Calculated properties

According to DD-RSH-CAM, F on the As site in ordered AlSb₀.₅As₀.₅ [#115] (ordered phase of the alloy) has a nearest-neighbour F–Al distance, charge state +2 of 1.88 angstrom, a magnitude of the F displacement from its lattice site for defect charge +2 of 1.11 angstrom, a nearest-neighbour F–Al distance, charge state 0 of 1.87 angstrom and a magnitude of the F displacement from its lattice site for defect charge 0 of 1.36 angstrom.